Formula  Case  Theory  Remark  Hill average of the bulk modulus, K_H [GPa]  Shear modulus (Voigt–Reuss–Hill average) [GPa]
polar orthorhombic (Pca21) Hf0.5Zr0.5O2 with Se on 1.56% of the anion sites  stress-free, one quasi-random Hf16Zr16O63Se cell  hybrid DFT (HSE06)  not checked against measurements  208  107
polar orthorhombic (Pca21) HfO2 with Ho on 18.8% of the cation sites and compensating vacancies on 4.69% of the O sites  stress-free, one quasi-random Hf26Ho6O61 cell  DFT (r2SCAN)  not checked against measurements; the polar phase is strongly distorted  207  90
polar orthorhombic HfO2 (space group Pca2_1) with 12.5% of the cations replaced by Al and 6.25% by Mo  zero pressure, one Hf26Al4Mo2O64 SQS  DFT-PBEsol  not checked against measurements; uncertain, as one strain is very soft  156  80
polar orthorhombic ZrO2 (space group Pca2_1) with 6.25% of the cations replaced by Sc and 3.12% of the anions replaced by Cl  zero pressure, one Zr30Sc2O62Cl2 SQS  hybrid DFT (HSE06)  not checked against measurements  184  100
monoclinic (P21/c) Hf0.5Zr0.5O2 with Pr on 18.8% of the cation sites and compensating vacancies on 4.69% of the O sites  stress-free, one quasi-random Hf13Zr13Pr6O61 cell  r2SCAN+rVV10  not checked against measurements  153  75
yttrium- and cerium-doped Pca2_1 HfO2 with the two dopants on 6.25% and 3.12% of the cation sites respectively and 1.56% of the O sites vacant for charge compensation  zero pressure, one Hf29Y2CeO63 SQS  DFT-PBEsol  not checked against measurements  211  101
Tb-doped monoclinic HfO2 (P21/c) with Tb on 6.25% of cation sites and charge-compensating vacancies on 1.56% of O sites  zero pressure, one Hf30Tb2O63 SQS  r2SCAN+rVV10  not checked against measurements  197  97